DFT results

compound, space group, functional, formation energy from the elements [eV/atom]
ordered Rb₀.₅K₁.₅O₃, #167, DFT-r2SCAN, -1.00
SrY₂Pd₃, #123, DFT-r2SCAN, -0.80
RbPo, Pbam, r2SCAN+rVV10, -0.90
C7H5N3O, P21/c, r2SCAN+rVV10, 0.06
Sr2NiZn3, Pmm2, DFT-r2SCAN, -0.17
SrSb2O6, P63/mcm, DFT-r2SCAN, -2.08
C₁₀H₅F₅Fe, #11, r2SCAN+rVV10, -0.39
Na3LiNp2O6, P-1, DFT-r2SCAN, -2.67
TiV₄Mo₅, #123, DFT-r2SCAN, -0.10
CsYbS2, P63/mmc, r2SCAN+rVV10, -1.94
Sc₃Zn₉Al₂, #71, DFT-r2SCAN, -0.34
LaNb₂Al₄, #139, DFT-r2SCAN, -0.40
Cu2MnInSe4, I-42m, DFT-r2SCAN, -0.56
ScHfIrPt, F-43m, DFT-r2SCAN, -1.09
IrCuSn₂, #164, DFT-r2SCAN, -0.15
CH₇ClCuN₂O₆, #62, r2SCAN+U+rVV10, -0.53